r2SCAN+D3(BJ)-ATM+SOC run on Hf2TiPt9 (P4/mmm) finished: DOS near E_F (about ±0.4 eV) = 0.374 states/eV per atom
r2SCAN+SOC run on Cu1 Mg1 P1 (No. 194), substitutional Ga impurity at the Mg site, 1 of 24 replaced finished: DOS near E_F (about ±0.4 eV) = 0.085 states/eV per atom
HSE06 run on Ti (P6/mmm), Pd substituting for Ti (11-fold site), 1 in 36 finished: DOS near E_F (about ±0.4 eV) = 0.672 states/eV per atom
r2SCAN run on Ir1 Nb1 Ta2 W1 (No. 42) finished: DOS near E_F (about ±0.4 eV) = 0.577 states/eV per atom, formation energy referenced to the I4/mmm phases of Ta₂W₂Ir and Ta₂Nb₂Ir = -28.01 meV per atom